trigonal WAlN2 (P3m1) was studied in PBEsol, where its Debye temperature from elastic constants equals 505.8 K. Within PBEsol, tetragonal InP (P4_2/mnm) is found to have a Debye temperature from elastic constants of 242.1 K. Measurements on InP (zincblende, F-43m) find a Debye temperature of 321 K (300 K). tetragonal Zr2TiPt (P4/mmm) was studied in PBEsol, where its Debye temperature from elastic constants equals 299.4 K. Within PBEsol, tetragonal Ba2Ca2As2O (I4/mmm) is found to have a Debye temperature from elastic constants of 293.2 K. Within PBEsol, monoclinic FeAsS (P2_1/c) (at 4.5 GPa) is found to have a Debye temperature from elastic constants of 628.1 K. monoclinic KRbNa2ZrS3Se (Cm) was studied in PBEsol, where its Debye temperature from elastic constants equals 140.9 K. Within HISS, orthorhombic Cs2PtCl2Br2 (Pmm2) is found to have a Debye temperature from elastic constants of 115.2 K. Within r2SCAN, IrAl7 (Cmmm) is found to have a Debye temperature from elastic constants of 426.5 K. Within PBEsol, orthorhombic Al4NP3 (Amm2) is found to have a Debye temperature from elastic constants of 563.9 K. Within PET-OMAD-S (machine-learned potential), monoclinic InGaAlSb3 (Cm) is found to have a Debye temperature from elastic constants of 224.4 K. tetragonal SnGe2SiSe8 (P-4) was studied in PBEsol, where its Debye temperature from elastic constants equals 167.2 K. Within PBEsol, monoclinic CsMgInBr2Cl4 (C2) is found to have a Debye temperature from elastic constants of 141.0 K. Within MACE-MPA-0 (machine-learned potential), orthorhombic GaAlBAs3 (Imm2) is found to have a Debye temperature from elastic constants of 336.7 K. trigonal Ge2SnS2Te (P3m1) was studied in PBEsol (remark: doubtful: it relaxed to a cell whose proportions differ from the given one's by over 8%), where its Debye temperature from elastic constants equals 251.7 K. hexagonal HfCoP (P-6m2) was studied in r2SCAN, where its Debye temperature from elastic constants equals 385.8 K. Within HSE06, Sr3AsClBr2 (P4/mmm) is found to have a Debye temperature from elastic constants of 239.6 K. Within PBEsol, CsRb3AuICl2 (Pm) is found to have a Debye temperature from elastic constants of 120.4 K. monoclinic SrAu2In5 (C2/m) was studied in r2SCAN, where its Debye temperature from elastic constants equals 175.9 K. rhombohedral Na4BaAs2 (R-3m) was studied in PBEsol, where its Debye temperature from elastic constants equals 252.2 K. orthorhombic InAlB2Sb4 (Pmm2) was studied in PET-OMat-S (machine-learned potential), where its Debye temperature from elastic constants equals 269.8 K. Within PBEsol, Mg3Zn4Te7 (R3m) is found to have a Debye temperature from elastic constants of 199.7 K. Within HSE06, monoclinic Au2Te2Se (C2/m) is found to have a Debye temperature from elastic constants of 183.2 K. LaPd2Ga (R-3m) was studied in PBEsol, where its Debye temperature from elastic constants equals 234.6 K. Within PBEsol, monoclinic Sc3Se2O2 (C2/m) is found to have a Debye temperature from elastic constants of 354.2 K. Within PBEsol, tetragonal CsKMg2Sb2 (P4mm) is found to have a Debye temperature from elastic constants of 181.5 K. Within PBEsol, hexagonal LaPtZn (P-6m2) is found to have a Debye temperature from elastic constants of 145.9 K. rhombohedral AuInO2 (R-3m) was studied in PBEsol, where its Debye temperature from elastic constants equals 258.1 K. orthorhombic Ta3AsP2 (Fdd2) was studied in PET-MAD-S 1.6 (machine-learned potential), where its Debye temperature from elastic constants equals 387.2 K. cubic TiTaWCu (F-43m) was studied in PBEsol, where its Debye temperature from elastic constants equals 303.9 K. triclinic SrB2SiS6 (P1) was studied in PBEsol, where its Debye temperature from elastic constants equals 393.0 K. Within HSE06, rhombohedral MgSc2Se (R-3m) is found to have a Debye temperature from elastic constants of 337.8 K. tetragonal BeZnGe2N4 (I-4) was studied in PBEsol, where its Debye temperature from elastic constants equals 698.9 K.